Formula	Symmetry	Theory	Surface energy [J/m²]
(100) perovskite lanthanum titanium trioxide surface	Pnma, orthorhombic	DFT-r2SCAN	1.22